DFT results

1. rock-salt RbF in Fm-3m, -3% biaxial strain in the (110) plane, other dimensions held: GLLB-SC (remark: doubtful) directionally averaged hole effective mass (harmonic mean) 2.971 m_0
2. cubic FeNbP in #216: r²SCAN+rVV10 directionally averaged hole effective mass (harmonic mean) 0.864 m_0
3. rhombohedral GaZnYO4 in #160, +1.6% (10-10) biaxial strain: BLYP (remark: doubtful) directionally averaged hole effective mass (harmonic mean) 1.721 m_0
4. monoclinic Ga2Al2P3As in #6: r²SCAN+D4 directionally averaged hole effective mass (harmonic mean) 0.329 m_0